Calculated properties

gaseous SbCl2(NiPr2), name: dichloro(diisopropylamido)antimony
functional: ωB97M-V//ωB97X-D3(BJ)
remark: the ion is at best metastable
change in the cation's energy on relaxing from the neutral's geometry: -0.51 eV

gaseous SbMe2(OSiMe3), name: dimethyl(trimethylsiloxo)antimony
functional: ωB97M-V//ωB97X-D3(BJ)
change in the cation's energy on relaxing from the neutral's geometry: -0.52 eV

gaseous B(NH2)(NHtBu)2, name: aminobis(tert-butylamino)borane
functional: ωB97M-V//ωB97X-D3(BJ)
change in the cation's energy on relaxing from the neutral's geometry: -0.25 eV

gaseous SbCl3(NHMe2), name: trichloro(dimethylamine)antimony
functional: ωB97M-V//ωB97X-D3(BJ)
change in the cation's energy on relaxing from the neutral's geometry (the cation is in loosely held pieces): -1.08 eV
change in the anion's energy on relaxing from the neutral's geometry: -1.49 eV

gaseous Cu(acac)(PMe3), name: (acetylacetonato)(trimethylphosphine)copper
functional: ωB97M-V//ωB97X-D3(BJ)
change in the cation's energy on relaxing from the neutral's geometry: -0.65 eV

gaseous Nb(iPr)Cl4, name: tetrachloro(isopropyl)niobium
functional: ωB97M-V//ωB97X-D3(BJ)
change in the cation's energy on relaxing from the neutral's geometry: -1.37 eV
change in the anion's energy on relaxing from the neutral's geometry: -0.38 eV

gaseous SiF3(iPr-amd), name: (N,N'-diisopropylacetamidinato)trifluorosilane
functional: ωB97M-V//ωB97X-D3(BJ)
change in the cation's energy on relaxing from the neutral's geometry: -0.31 eV

gaseous Nb(O)H(OiPr)2, name: hydridodiisopropoxooxoniobium
functional: ωB97M-V//ωB97X-D3(BJ)
change in the cation's energy on relaxing from the neutral's geometry (the cation is rearranged): -3.41 eV

gaseous YCl2(NEt2), name: dichloro(diethylamido)yttrium
functional: ωB97M-V//ωB97X-D3(BJ)
change in the cation's energy on relaxing from the neutral's geometry: -0.49 eV
change in the anion's energy on relaxing from the neutral's geometry (the anion is rearranged): -0.80 eV

gaseous AsH(OiPr)2, name: diisopropoxyarsine
functional: ωB97M-V//ωB97X-D3(BJ)
change in the cation's energy on relaxing from the neutral's geometry: -0.91 eV

gaseous WO2(NEt2)2, name: bis(diethylamido)dioxotungsten
functional: ωB97M-V//ωB97X-D3(BJ)
change in the cation's energy on relaxing from the neutral's geometry: -0.26 eV

gaseous WHEt5, name: pentaethylhydridotungsten
functional: ωB97M-V//ωB97X-D3(BJ)
change in the cation's energy on relaxing from the neutral's geometry (the cation is rearranged): -2.84 eV
change in the anion's energy on relaxing from the neutral's geometry (the anion is rearranged): -0.72 eV

gaseous As(NH2)(NHtBu)2, name: aminobis(tert-butylamino)arsine
functional: ωB97M-V//ωB97X-D3(BJ)
change in the cation's energy on relaxing from the neutral's geometry: -0.27 eV

gaseous SeCl(NEt2), name: chloro(diethylamido)selenium
functional: ωB97M-V//ωB97X-D3(BJ)
remark: the ion is at best metastable
change in the cation's energy on relaxing from the neutral's geometry: -0.63 eV

gaseous As(NHMe)3, name: tris(methylamino)arsine
functional: ωB97M-V//ωB97X-D3(BJ)
change in the cation's energy on relaxing from the neutral's geometry: -0.54 eV